Simulation summary

formula, space group, case, theory, volume [Å3/atom]
W4S5Se3, P3m1, -1% biaxial strain in the (0001) plane, GFN1-xTB (tight binding), 17.4